Simulation summary

Compound	Case	Functional	Remark	Result
Ru(acac)3* → Ru(acac)2* + acac* on Ru(10-11)	acac: acetylacetonate	r2SCAN+rVV10//rev-vdW-DF2	this method puts whole depositions too far uphill; close to its periodic image, so may depend on the cell's size	ΔE_rxn (species adsorbed separately) -0.81 eV
elementary step CHNH2* + * → CHNH* + H* on Mo3Si(110) with Si termination	-	r2SCAN+rVV10//rev-vdW-DF2	not checked against measurements	ΔE_rxn (species adsorbed separately) 0.37 eV
reaction Mo(cyclo[CCHCHCHCH])(Cp)* → Mo(Cp)* + cyclo[CCHCHCHCH]* on Si-terminated tetragonal MoSi2(112)	-	RPBE//rev-vdW-DF2	this method puts whole depositions too far uphill	ΔE_rxn (species adsorbed separately) -1.11 eV
SiH2Br* dissociation into SiHBr* and H* on the Si-terminated C49-TiSi2(021) surface (a < c < b)	-	r2SCAN+rVV10//rev-vdW-DF2	not checked against measurements	ΔE_rxn (species adsorbed separately) -0.29 eV
a-InGaZnO4 with 6.9 OH/nm²	etch step HBr(g) → Br (held as an anion, near the surface but with no covalent bond to it) + H (on 1 O) (HBr splitting its H-Br bond, starting over Ga and O), lateral cell area of 1.16 nm²	rev-vdW-DF2//r2SCAN+rVV10	not checked against measurements; one patch of a glass that a learned potential made; the surface is metastable, as it has a lower form	reaction energy from the separated reactants to the product -1.13 eV
amorphous HfO2 with 6.7 OH per nm²	reaction MeSO3H → O3SMe* + H* (by O-H scission; MeSO3H = methanesulfonic acid), 1.19 nm² cell	ωB97M-V//r2SCAN+rVV10	not checked against measurements; one patch of a glass that a learned potential made	ΔEr for forming the adsorbed products from the non-interacting reactants -2.16 eV
a-Al2O3 (7.2 OH/nm²)	reaction O-H* + MoOCl4 → O-MoOCl3* + HCl, lateral cell area: 1.11 nm²	r2SCAN+rVV10	not checked against measurements; one patch of a glass that a learned potential made; the slab has a lower form	annealed-surface reaction energy, separated reactants to separated products -1.30 eV
reaction Ti(NH2)(Cp)* + H* → Ti(NH2)* + CpH* on N/Ti-terminated TiN(100)	-	rev-vdW-DF2	this method puts whole depositions too far uphill	ΔE_rxn (species adsorbed separately) 2.30 eV
H/Si(100)-(2×1) at one H per dimer atom	reaction Si-H* + Hf(MeCp)2Me(OMe) → Si-Hf(MeCp)2(OMe)* + CH4 (Hf(MeCp)2Me(OMe) = methoxo(methyl)bis(methylcyclopentadienyl)hafnium), lateral cell area: 1.18 nm²	ωB97M-V//r2SCAN+rVV10	not checked against measurements	net reaction energy with reactants and products at infinite separation -1.19 eV
bond scission of adsorbed CH2CH that gives CH2C* and H* on rhodium (111)	-	rev-vdW-DF2	not checked against measurements	ΔE_rxn (species adsorbed separately) -0.48 eV
amorphous Si2N2O with 1.7 NH2, 3.4 OH and 3.4 NH per nm²	reaction N-H* + Ge2H6 → N-GeH3* + GeH4, 1.18 nm² cell	ωB97M-V//r2SCAN+rVV10	not checked against measurements; its edge-sharing tetrahedra may be unusually reactive; one patch of a glass that a learned potential made; the slab has a lower form	ΔEr for forming the adsorbed products from the non-interacting reactants -0.25 eV; net reaction energy with reactants and products at infinite separation 0.11 eV; desorption energy of the gaseous by-product 0.36 eV
elementary step CH2CNH* + * → CH2CN* + H* on RuAl(100) with Al termination	-	RPBE//rev-vdW-DF2	not checked against measurements	ΔE_rxn (species adsorbed separately) 0.26 eV
*Co(CH2CHCH)(CO)3 → *Co(CO)3 + *CH2CHCH on the Si-terminated (111) facet of CoSi2	-	rev-vdW-DF2	this method puts whole depositions too far uphill	ΔE_rxn (species adsorbed separately) -0.46 eV
alpha-cristobalite SiO2(101) with 4.9 surface hydroxyls per nm² present as single silanols	reaction O-H* + RuO4 → O-RuO3(OH)*, lateral cell area: 1.63 nm²	HSE06-D3(BJ)//r2SCAN+rVV10	not checked against measurements; its electronic state is in doubt	ΔEr for forming the adsorbed products from the non-interacting reactants 0.62 eV
cleavage of adsorbed cyclo[CH(SiCl3)CHCHCHCH] into adsorbed cyclopentadienyl and adsorbed SiCl3 on the Si-terminated NbSi2(10-12) surface	-	RPBE//rev-vdW-DF2	not checked against measurements	ΔE_rxn (species adsorbed separately) -0.03 eV
reaction CO* → C* + O* on Mo/N-terminated β-Mo2N(001)	-	rev-vdW-DF2	not checked against measurements	ΔE_rxn (species adsorbed separately) -1.06 eV
reaction Mo(CH2CHCH2)Cp(CO)* → Mo(CH2CHCH2)(Cp)* + CO* on Mo(110)	-	rev-vdW-DF2	this method puts whole depositions too far uphill	ΔE_rxn (species adsorbed separately) 0.28 eV
reaction (EtCp)* → cyclo[C(CHCH3)CHCHCHCH]* + H* on Ru/Si-terminated CsCl-type RuSi(110)	-	r2SCAN+rVV10//rev-vdW-DF2	not checked against measurements	ΔE_rxn (species adsorbed separately) 0.32 eV
the reaction CHCHC* → C2H2* + C* on Al-terminated θ-CuAl2(001)	-	r2SCAN+rVV10//rev-vdW-DF2	not checked against measurements	ΔE_rxn (species adsorbed separately) 0.41 eV
H-transfer step H2O(ad) + hfac(ad) → OH(ad) + hfacH(ad) on the (111) facet of Cu	Hhfac: hexafluoroacetylacetone (enol), hfac: hexafluoroacetylacetonate	r2SCAN+rVV10//rev-vdW-DF2	not checked against measurements	ΔE_rxn (species adsorbed separately) 0.26 eV
clean W(110)	reaction Mo(NMe2)4 → C8H23MoN4* + H* (by C-H scission; Mo(NMe2)4 = tetrakis(dimethylamido)molybdenum) at a full inhibitor layer of acetic acid (bound by AcOH → C2H3O2* + ½ H2; 7.4 per nm²), less one molecule per cell,, lateral cell area: 1.48 nm²	optB88-vdW//r2SCAN+rVV10	not checked against measurements; a product has no bond to the surface, and might desorb; the inhibitors move aside, over an unknown barrier	ΔEr for forming the adsorbed products from the non-interacting reactants 0.37 eV
GeO2 in non-crystalline form	reaction Ge-O + H2 → Ge-H + H-O of one molecule with one Ge-O bond, mean value for 3 representative bonds	r2SCAN on r2SCAN+rVV10 geometries	the same calculation in r2SCAN+rVV10 missed its lab check on reaction energies; a learned potential made the glass; reducing the cations instead may be far more favourable	reaction energy relative to the gas-phase molecule and the pristine glass (negative = exothermic) 0.47 eV
surface reaction cyclo[CH2CHCHCHCHCH](ads) → C6H6(ads) + H(ads) on Ir(111)	-	RPBE//rev-vdW-DF2	not checked against measurements	ΔE_rxn (species adsorbed separately) -0.35 eV
the reaction TaNBr3* → TaBr3* + N* on N-terminated ε-TaN(10-11)	-	rev-vdW-DF2	this method puts whole depositions too far uphill	ΔE_rxn (species adsorbed separately) 0.87 eV